- freestanding (110)-oriented cubic fluorite CeO2 (Fm-3m) film 5 cation layers thick, bare: HSE06 on r²SCAN+rVV10 geometries (remark: not checked against measurements; the k-mesh can miss a band edge) depth of the bulk conduction band minimum below the mean vacuum level of the two faces 2.58 eV
- gaseous Ba(acac)2, acac: acetylacetonato: PBE0-D3(BJ) molecular dipole moment 0.02 D, highest occupied molecular orbital (HOMO) energy -6.23 eV, calculated frontier orbital energy gap 5.19 eV, E_ZPE 584.9 kJ mol⁻¹, standard-state entropy at 298 K 600 J/(mol K), harmonic vibrational frequency of the most intense IR band 1651 1/cm
- N on O's site in amorphous InGaZnO4 (cooled at 270 K/ps), at an O site originally bonded to Zn at 1.87 Å, Zn at 1.98 Å, In at 2.08 Å, In at 2.22 Å, Fermi level at the conduction band minimum, against ½N2 and ½O2: DFT-HSE06 (remark: a learned potential made the glass; not checked against measurements, and a related check on crystals missed; one site in one model) defect formation energy, q = -1 3.99 eV
- hydroxylated β-Ga2O3(010), with 5.8 terminal OH and 5.8 bridging OH per nm², after adsorbing 0.7 HCl per nm², 1.37 nm² cell: r²SCAN+rVV10 vacuum potential energy step change from the unmodified surface, relative to the deep-slab potential 0.28 eV
- Ti_Mo+V_S defect complex in free-standing 2H-MoS2 single layer: r²SCAN+rVV10 + spin-orbit coupling (remark: such values missed their lab check) transition level ε(+/0) measured from the VBM -0.21 eV, transition level ε(+/0) measured down from the CBM 1.94 eV, (+1/0) charge transition level relative to the vacuum level -6.34 eV, transition level ε(0/-) measured from the VBM 0.81 eV, transition level ε(0/-) measured down from the CBM 0.92 eV, (0/-1) charge transition level relative to the vacuum level -5.32 eV
- BI adsorbed on Cu(111): rev-vdW-DF2 net Bader charge of the adsorbate -0.08 e, work function change upon adsorption at one adsorbate per 0.9 nm² -0.14 eV, ω_max of the adsorbate (harmonic) 734 1/cm
- a-Si3N4 with 4.3 NH2/nm² and 4.3 NH/nm², MoO2Cl2 adsorbed on a full inhibitor layer of 1,2,4-triazole (bound by triazole + NH2* → C2H2N3* + NH3; 3.4 per nm²), less one molecule per cell,, 1.16 nm² cell, gas at 10 Pa: transition-state theory on r²SCAN+rVV10 (remark: not checked against measurements; one patch of a glass that a learned potential made; the slab has a lower form; with estimated vibrations) log10 of the equilibrium fractional coverage of the molecular (non-dissociated) precursor state at 400 °C, ignoring its reactions -3.0
- monoclinic (P21/c) Hf0.25Zr0.75O2 with uncompensated vacancies on 3.12% of the O sites, stress-free, one quasi-random Zr24Hf8O62 cell: DFT-r2SCAN (remark: not checked against measurements) total energy relative to the ferroelectric orthorhombic phase (Pca21) -45.5 meV per formula unit